DFT results

compound; space group; case; method; electron work function [eV]
Zn2Al4Cr3Te12; C2/m, #12; (001) face; r2SCAN+rVV10; 4.47
ScAl2Ge; I4/mmm, #139; (112) face; r2SCAN; 4.23
Sc3Cu5; P4/mmm, #123; (110) face; PBEsol; 3.88
PdPt3Pb4; P-3m1, #164; (11-20) face; r2SCAN; 4.34
AuReN2; P42/mmc; (100) surface; r2SCAN; 5.21
Hf5Pb2H4; I4/mmm, #139; (001) face; r2SCAN; 4.74
Zr3Si; P42/n, #86; (201) face; r2SCAN; 3.46
Zr3C; P-3m1, #164; (01-11) face; r2SCAN+rVV10; 3.50